* CdI2-type tin diselenide, biaxially strained by +3% in the (0001) plane: HSE12s calculated direct band gap 1.136 eV [experiment: unstrained SnSe2 (CdI2 type, P-3m1): smallest direct gap 1.62 eV (single crystal, 300 K, forbidden direct transitions, optical absorption edge)]
* ordered Mg0.5Zn0.5S (P3m1), external pressure of 8 GPa: hybrid DFT (HSE06) calculated direct band gap 3.995 eV